Calculated properties

Crystal  Space group  Method  Remark  Bulk elastic modulus [GPa]
Si₂SSe₃  C2  DFT (PBEsol)  -  24
Zn₃Sn  R3̄m  DFT (PBEsol)  -  65
PbLaAgSeTe₂  Cmcm  DFT (PBEsol)  -  48
Ti3MoRh2  P4/mmm  PET-OMat-S (machine-learned potential)  -  178
Na₂TlPO₄  I4̄2m  MACE-MPA-0 (machine-learned potential)  doubtful: the cell is unstable against strain in DFT  48
YCuIn  P6₃/mmc  DFT (PBEsol)  -  79
Ir₇Al  Fm3̄m  DFT (PBEsol)  -  351
MgCd₅S₄Te₂  Cm  DFT (PBEsol)  -  52